r²SCAN+rVV10 run on freestanding rutile-type TiO₂ (P42/mnm) nanosheet with (100) faces and a thickness of 10 cation layers, bare (remark: not checked against measurements; these methods wrongly put other TiO2 phases below rutile) finished: energy relative to bulk rutile (P42/mnm) = 197.5 meV per cation